DFT results

[hybrid DFT (HSE06)] C14H16CoO9 (P-1): computed energy gap = 3.67 eV
[hybrid DFT (HSE06)] CdC₇H₂O₆·3H₂O (No. 1): computed energy gap = 4.36 eV
[hybrid DFT (HSE06)] NpDy₃Rb₄S₈ (No. 166) (remark: 4f levels left out): computed energy gap = 1.83 eV
[hybrid DFT (HSE06)] CuScSnTe3 (Pnma): computed energy gap = 0.86 eV
[DFT (r2SCAN)] Cr₉Cu₃Se₁₆ (No. 160): computed energy gap = 0.00 eV
[r2SCAN+U] MnSbO₆P (No. 60): computed energy gap = 2.22 eV
[hybrid DFT (HSE06)] PtK₃H₅ (No. 127): computed energy gap = 4.16 eV
[DFT (r2SCAN)] La₅Ge₂Bi (No. 140): computed energy gap = 0.00 eV
[hybrid DFT (HSE06)] IrRuSr₂O₆ (No. 148): computed energy gap = 0.68 eV
[DFT (r2SCAN)] SnNi₂Ti₂ (No. 65): computed energy gap = 0.00 eV
[r2SCAN+U] Cu2Mn3Ti(PO4)6 (P1): computed energy gap = 0.51 eV
[hybrid DFT (HSE06)] CeLi₂S₃ (No. 15): computed energy gap = 2.05 eV
[r2SCAN+rVV10] K2MgHf2Se6 (C2/m): computed energy gap = 1.68 eV
[hybrid DFT (HSE06)] Ag₆Se₂S (No. 136): computed energy gap = 0.90 eV
[DFT (r2SCAN)] Ga₃Ca₄ (No. 166): computed energy gap = 0.00 eV
[r2SCAN+rVV10] PbTl₃Br₅ (No. 76): computed energy gap = 3.09 eV
[hybrid DFT (HSE06)] Cr₂AlNa₃Se₆ (No. 12): computed energy gap = 1.77 eV
[hybrid DFT (HSE06)] KMg4AsP2 (P4/mmm): computed energy gap = 1.70 eV
[hybrid DFT (HSE06)] Fr₂SnN₆H₁₂ (No. 147): computed energy gap = 3.68 eV
[DFT (r2SCAN)] In₁₂YCa₃ (No. 123): computed energy gap = 0.00 eV
[hybrid DFT (HSE06)] ZnK₂CsH₅ (No. 140): computed energy gap = 3.95 eV
[hybrid DFT (HSE06)] Li6NpO6 (R-3m): computed energy gap = 4.32 eV
[hybrid DFT (HSE06)] Au₆SrSi (No. 166): computed energy gap = 0.00 eV
[DFT (r2SCAN)] Co₂VTaGe₂ (No. 6): computed energy gap = 1.00 eV